* substitutional B at a top-layer Al site of the Al-terminated NiAl(100) surface: rev-vdW-DF2 B height above the topmost atoms of the clean surface -0.69 angstrom, off-center displacement of B 0.69 angstrom, B–Ni NN distance 1.98 angstrom, B–Al NN distance 2.25 angstrom, B Bader charge -0.37 e, maximum host-atom displacement Δr_max 0.21 angstrom
* boron atom adsorbed on the (10-11) surface of ruthenium, boron coverage of 1.5 nm⁻², most stable position: rev-vdW-DF2 B height above the topmost atoms of the clean surface 0.58 angstrom, B–Ru NN distance 2.08 angstrom, B Bader charge -0.08 e